{"compound": "one Ca atom on free-standing monolayer 1T-PtSe2 with one Pt vacancy", "system": "where it lands from above, in a periodic sheet of 47 atoms", "method": "r2SCAN+rVV10", "HOMO level, with the atom-side vacuum level as zero [eV]": -5.50, "LUMO energy relative to the vacuum level on the atom's side [eV]": -4.99}
{"compound": "diamond-cubic Ge", "space_group": "Fd-3m", "system": "Bi on Ge's site next to a vacancy of Ge, at the measured lattice, charge 0, spin 1/2, about Cs symmetry, nucleus: Ge with 4 Ge at 2.44 to 2.46 Å, 4.18 Å from the atom with the most spin, mean of 2 alike", "method": "HSE06", "remark": "probably depends on the cell's size; sensitive to the k-mesh; rough, as it's sensitive to the k-mesh; the isotropic part lacks core polarization", "smallest-magnitude principal value of the ⁷³Ge hyperfine tensor [MHz]": -2.89, "⁷³Ge principal hyperfine coupling constant of intermediate magnitude [MHz]": -2.95, "principal ⁷³Ge HFCC of greatest magnitude [MHz]": -6.70}
{"compound": "amorphous oxide of In and Zn in the atomic ratio 1:5", "system": "O atom (bonded to 4 Zn; 3.33 Å from the defect) (the lower in coupling of 2 such) at an O vacancy (charge 0; the missing O was bonded to 1 In and 3 Zn; nearest metals Zn at 1.7 Å, Zn at 1.7 Å, Zn at 1.7 Å, In at 2.5 Å and In at 3.4 Å)", "method": "r2SCAN", "remark": "such values missed their lab check; a learned potential made the glass", "¹⁷O QCC (C_Q) [MHz]": 0.98, "EFG asymmetry parameter η": 0.47}
{"compound": "HfO2", "space_group": "Pca21", "system": "F on O's site next to F on O's site, charge -1, spin 1/2, on the O site with 3 Hf at a mean 2.10 Å and the O site with 4 Hf at a mean 2.18 Å, about C1 symmetry, nucleus: Hf with 7 O at 2.03 to 2.27 Å, 5.87 Å from the atom with the most spin", "method": "HSE06", "remark": "this charge is never the stable one; the electron may be partly the host's own", "site spin magnetisation (Voronoi-cell integration) [electrons]": 0.003, "d-orbital spin population in the atom's PAW sphere [electrons]": 0.003}
{"compound": "Σ51 (551)[1-10] symmetric tilt grain boundary in fcc Cu", "system": "laterally clamped tension normal to the boundary at 0 K, bicrystal with 48 sites, least width 2.5 Å, boundary spacing 12 Å, 450 eV energy cutoff, clean bicrystal length as gauge length, tension counted positive", "method": "r2SCAN", "remark": "not fully relaxed", "normal stress at 22.5% elongation [GPa]": 12.5, "normal stress at 24% elongation [GPa]": 12.8, "normal stress at 27% elongation [GPa]": 13.2, "normal stress at 30% elongation [GPa]": 13.1}
{"compound": "SiO2(101) (α-cristobalite), 4.9 nm⁻² single silanols + 2.5 nm⁻² added HCl", "system": "one impact of a neutral 25 eV Ar atom, incident along the normal, on a line that passes 1.64 Å from O 0.3 Å below the top and 1.97 Å from H at the top, slab at 0 K, depths below the host's highest atom, negative above it", "method": "r2SCAN molecular dynamics", "remark": "one trajectory, not a mean", "projectile depth at 1.2 fs [Å]": -3.95, "projectile depth at 7.1 fs [Å]": -3.30, "projectile depth at 13 fs [Å]": -2.65, "projectile depth at 18.9 fs [Å]": -2.00, "projectile depth at 24.9 fs [Å]": -1.35, "projectile depth at 30.8 fs [Å]": -0.71}
{"compound": "W substituting for Si at the coincidence interface of C54 TiSi2(001) with Si-terminated 3C-SiC(111)", "system": "substituting for Si 3.3 Å from the interface plane, 1 solute per 0.59 nm², 3:7 surface-cell match, 10.7° rotation, SiC strained 1.6% and 1%, a < b < c setting", "method": "r2SCAN", "remark": "not checked against measurements; an idealized interface, with no sites tried inside the SiC", "impurity segregation energy with respect to a substitutional lattice site in bulk TiSi2 (negative if bound) [eV]": -1.04}
{"compound": "In-Ga-Zn oxide (amorphous, 1:3:6 metal atomic ratio)", "system": "Zn atom (bonded to 3 O and 1 H; to 4 O without the defect; 1.93 Å from the defect) at an O vacancy holding two H (charge 0; as two H on metals; the missing O was bonded to 2 Ga and 1 Zn; nearest metals Ga at 1.8 Å, Ga at 1.9 Å, Zn at 2.5 Å, Ga at 2.6 Å and Zn at 3.2 Å)", "method": "r2SCAN", "remark": "such values missed their lab check; a learned potential made the glass", "⁶⁷Zn NQCC (C_Q) [MHz]": 40.8, "EFG asymmetry parameter η": 0.47}